DFT results

When PtNi2 (#139) (uniaxial strain ε = +1.6% along [110]) is calculated with GGA-PBE, the average Poisson strain is -0.607 %.
When WMoS2Se2 (P3m1) (-2% uniaxial strain along [11-20]) is calculated with PBE+D3(BJ), the average Poisson strain is 0.334 %.
When delafossite AgAlO2 (#166) (uniaxial strain ε = -1.2% along [0001]) is calculated with GGA-PBEsol, the average Poisson strain is 0.243 %.
When AuCuSn2 (#164) (uniaxial strain ε = -1.5% along [1-100]) is calculated with GGA-PBE, the average Poisson strain is 0.635 %.
We ran DFT-LDA on wurtzite CdSe (P63mc) (-1.5% uniaxial strain along [11-20]) and found that its average Poisson strain is 0.541 %.
When Sn3STe2 (P-3m1) (+2% uniaxial strain along [0001]) is calculated with GGA-PBEsol, the average Poisson strain is -0.633 %.
When Gd2O2Se (P-3m1) (-3.6% uniaxial strain along [0001]) is calculated with GGA-PBE, the average Poisson strain is 1.072 %.
When KNaAl2Te4 (#97) (uniaxial strain ε = +3% along [001]) is calculated with GGA-PBEsol, the average Poisson strain is -0.521 %.
When Hf2InC MAX phase (uniaxial strain ε = +1.2% along [1-100]) is calculated with GGA-PBE, the average Poisson strain is -0.228 %.
We ran GGA-PBE on ZnV2O4 (I41/amd) (+1.2% uniaxial strain along [110]) and found that its average Poisson strain is -0.458 %.
When GdCuSn (#186) (uniaxial strain ε = +2% along [1-100]) is calculated with GGA-PBE, the average Poisson strain is -0.585 %.
When TiVO4 (#119) (uniaxial strain ε = -3.6% along [001]) is calculated with GGA-PBE, the average Poisson strain is 0.959 %.
When InGaScAlO6 (#146) (uniaxial strain ε = +1.5% along [0001]) is calculated with GGA-PBE, the average Poisson strain is -0.342 %.
We ran GGA-PBEsol on NbWC (#156) (uniaxial strain ε = +0.5% along [11-20]) and found that its average Poisson strain is -0.113 %.
We ran GGA-PBE on Mg6ZnO7 (#166) (uniaxial strain ε = -0.8% along [0001]) and found that its average Poisson strain is 0.139 %.
We ran r2SCAN meta-GGA on PdAu3 (#139) (uniaxial strain ε = -1.5% along [001]) and found that its average Poisson strain is 0.734 %.
When GeSiO4 (#109) (uniaxial strain ε = +0.75% along [001]) is calculated with GGA-PBEsol, the average Poisson strain is -0.247 %.
We ran GGA-PBEsol on Sc2O3 (#167) (uniaxial strain ε = -2% along [0001]) and found that its average Poisson strain is 0.488 %.
We ran GGA-PBE on Hf2NbO6 (#164) (uniaxial strain ε = -2.4% along [0001]) and found that its average Poisson strain is 0.963 %.
We ran GGA-PBEsol on Cd5STe4 (#160) (uniaxial strain ε = -1.6% along [11-20]) and found that its average Poisson strain is 0.542 %.
When tetragonal PbTiO3 (P4mm) (-0.8% uniaxial strain along [110]) is calculated with GGA-PBEsol, the average Poisson strain is 0.736 %.
We ran GGA-PBEsol on MgAl (#166) (uniaxial strain ε = +1.5% along [1-100]) and found that its average Poisson strain is -0.297 %.
We ran GGA-PBE on ZrNbN2 (#123) (uniaxial strain ε = -3% along [110]) and found that its average Poisson strain is 0.559 %.
When AgFeO2 (#166) (uniaxial strain ε = +3% along [1-100]) is calculated with GGA-PBEsol, the average Poisson strain is -1.030 %.
When antiferrodistortive SrTiO3 (uniaxial strain ε = +3% along [001]) is calculated with GGA-PBEsol, the average Poisson strain is -0.836 %.
We ran DFT-LDA on Cd6Se5Te (R3) (-2% uniaxial strain along [0001]) and found that its average Poisson strain is 0.654 %.
When HfTiNb2C2N2 (P3m1) (-1% uniaxial strain along [11-20]) is calculated with r2SCAN meta-GGA, the average Poisson strain is 0.219 %.
When NbWS2Te2 (#156) (uniaxial strain ε = +1% along [1-100]) is calculated with PBE+D3(BJ), the average Poisson strain is -0.193 %.
We ran GGA-PBE on Cd5Hg3S7Se (#160) (uniaxial strain ε = +3% along [0001]) and found that its average Poisson strain is -0.868 %.
When Ba4PbTi5O15 (#123) (uniaxial strain ε = -0.5% along [110]) is calculated with r2SCAN meta-GGA, the average Poisson strain is 0.116 %.
When 2H-SiC (#186) (uniaxial strain ε = -1% along [0001]) is calculated with GGA-PBE, the average Poisson strain is 0.087 %.
We ran GGA-PBE on AuPbO2 (#194) (uniaxial strain ε = -1.6% along [0001]) and found that its average Poisson strain is 0.862 %.